Computed values

r2SCAN predicts that Sn₄NiCoY₂ (#6) has an elastic tensor component C44 of 44.2 GPa, an elastic tensor component C55 of 19.1 GPa, an elastic tensor component C66 of 44.3 GPa, an elastic tensor component C15 of -1.9 GPa, an elastic tensor component C25 of 5.7 GPa and an elastic tensor component C35 of -10.8 GPa.